Calculated properties

mBJ run on CaZn3O4 (No. 38), biaxially strained by -1% in the (010) plane finished: orientationally averaged effective hole mass (harmonic average) = 1.221 mₑ
PBE+D3(BJ) run on W3NbS4Te4 (No. 156), biaxially strained by +1.2% in the (0001) plane finished: E_strained − E_unstrained = 3.437 meV/atom, mean biaxial stress (tension positive) = 2.369 GPa
PBE run on Al3BN4 (No. 156) finished: theoretical direct band gap = 4.293 eV
PBE run on GaI3, 2D sheet, fixed InI3 cell finished: minimum optical phonon frequency ω_min at the Γ point (imaginary modes negative) = 31.47 cm^-1
EAM (force field) run on CoCu (No. 141) (remark: without LO-TO splitting) finished: highest phonon wavenumber at q = 0 (without LO–TO splitting) = 301 cm^-1
MACE-MPA-0 (machine-learned potential) run on YSc4InN6 (No. 38), biaxially strained by -2.4% in the (001) plane finished: E_strained − E_unstrained = 10.83 meV/atom, mean biaxial stress (tension positive) = -5.232 GPa
PBE run on RbKH2 (P4/mmm) (remark: without LO-TO splitting) finished: highest phonon wavenumber at q = 0 (without LO–TO splitting) = 626 cm^-1
GFN1-xTB (tight binding) run on PbSi2N4 (No. 9) finished: average volume per atom = 12.4 Å3/atom
r2SCAN run on α-Ti (P63/mmc) finished: bulk modulus K = 118 GPa; vs experimental value: bulk modulus 106 GPa (hcp)
LDA run on Co4AlSi (No. 187) (remark: doubtful: it includes the strain energy of another functional's geometry) finished: formation energy per atom = -0.34 eV/atom
PBE run on VWO5 (No. 107) finished: density of states within about 0.2 eV of the Fermi energy = 0.316 states/eV per atom
PBE run on Ga2AlP3 (No. 156) finished: Debye characteristic temperature from elastic data = 455.4 K